DFT results

Formula & Symmetry & Functional & Remark & Mixing enthalpy with respect to Cmmm Fe₅Al₃ and Cmmm Ni₅Al₃ [meV atom⁻¹] \\
\hline
Fe₂Ni₃Al₃ & Amm2 & HSE06 hybrid DFT & doubtful: it includes the strain energy of another functional's geometry & -132.8 \\
Fe₄NiAl₃ & Cmmm & DFT (PBEsol) & doubtful: the cell and its end members may not have kept one structure & 123.7 \\